Computed values

ScPt2Si2 (space group I4/mmm) by vdW-DF-C09 → formation enthalpy -0.91 eV atom⁻¹
Ta2HfAl9 (space group Fmmm, No. 69) by PBEsol → formation enthalpy -0.35 eV atom⁻¹
Sn5GeSi4C2 (space group Cm, No. 8) by PET-OMAD-S (machine-learned potential) → formation enthalpy 0.32 eV atom⁻¹
Pb6SSe3Te2 (space group C2/m, No. 12) by HSE06 (remark: doubtful: it includes the strain energy of another functional's geometry) → formation enthalpy -0.53 eV atom⁻¹
PdFe8 (space group I4/mmm, No. 139) by r²SCAN+rVV10 → formation enthalpy -0.03 eV atom⁻¹
ZrSiC2 (space group P3m1, No. 156) by PET-OMat-S+D3(BJ) (machine-learned potential) → formation enthalpy -0.02 eV atom⁻¹
TiIrRhGa (space group I-4m2, No. 119) by AM05 → formation enthalpy -0.86 eV atom⁻¹
LiCdIrH6 (space group F-43m, No. 216) by RPA@r²SCAN → formation enthalpy -0.19 eV atom⁻¹
Na6AgAuO2 (space group P-6m2) by r2SCAN → formation enthalpy -0.68 eV atom⁻¹
PtCuAl2 (space group I4/mmm, No. 139) by PBEsol → formation enthalpy -0.65 eV atom⁻¹
BeCdGe2P4 (space group I-4, No. 82) by PBEsol → formation enthalpy -0.15 eV atom⁻¹
Cd4ZnSeTe4 (space group I-4m2, No. 119) by PBEsol+D3(BJ) → formation enthalpy -0.31 eV atom⁻¹
SrCaYAgSe4 (space group P2/m, No. 10) by rev-vdW-DF2 → formation enthalpy -1.64 eV atom⁻¹
AlGa3TeSe2S (space group Pm, No. 6) by MS2 (remark: doubtful: it includes the strain energy of another functional's geometry) → formation enthalpy -0.58 eV atom⁻¹
Ti2BTe (space group R-3m) by SCAN (remark: doubtful: it includes the strain energy of another functional's geometry) → formation enthalpy -0.61 eV atom⁻¹
CsRbSr2As2 (space group P4mm, No. 99) by HSE06 → formation enthalpy -0.89 eV atom⁻¹
MgCdInBi (space group Pmmm) by MACE-MPA-0 (machine-learned potential) (remark: doubtful: it relaxed to a cell whose proportions differ from the given one's by over 8%) → formation enthalpy -0.04 eV atom⁻¹
Ca2MgS3 (space group Cc, No. 9) by r2SCAN → formation enthalpy -1.98 eV atom⁻¹
Cs2InP (space group Amm2, No. 38) by revTPSS → formation enthalpy -0.25 eV atom⁻¹
Ag2PbGeCl6 (space group R3, No. 146) by r2SCAN → formation enthalpy -0.91 eV atom⁻¹
IrAl2 (space group Immm, No. 71) by r²SCAN+SOC → formation enthalpy -0.81 eV atom⁻¹
MgSiO3 (space group Ibam, No. 72) by LDA (remark: doubtful: it includes the strain energy of another functional's geometry) → formation enthalpy -3.09 eV atom⁻¹ [measured: MgSiO3 (I): formation enthalpy = -1548.9 kJ/mol (298.15 K, HF solution calorimetry)]
SrGe5Te6 (space group C2/m, No. 12) by PET-OMat-S (machine-learned potential) → formation enthalpy -0.31 eV atom⁻¹
GaAlS2Se (space group Cm, No. 8) by r2SCAN → formation enthalpy -0.98 eV atom⁻¹
Ca3AgMg2 (space group P4/mmm, No. 123) by r2SCAN → formation enthalpy -0.14 eV atom⁻¹
Cd6STe5 (space group C222, No. 21) by r²SCAN-L (remark: doubtful: it includes the strain energy of another functional's geometry) → formation enthalpy -0.56 eV atom⁻¹
ZrNbSi2 (space group P2_1/m, No. 11) by r²SCAN+SOC → formation enthalpy -0.78 eV atom⁻¹
Pb4S3Te (space group Cmmm) by LAK → formation enthalpy -0.68 eV atom⁻¹
BaSrCa2O2Te2 (space group P3m1) by r2SCAN → formation enthalpy -2.28 eV atom⁻¹
Mg3Ir2ZnSi2 (space group P3m1, No. 156) by LDA → formation enthalpy -0.61 eV atom⁻¹
BaCu2HfSe4 (space group I222, No. 23) by r2SCAN → formation enthalpy -1.17 eV atom⁻¹
MoGaB4 (space group P6/mmm, No. 191) by PBEsol → formation enthalpy -0.01 eV atom⁻¹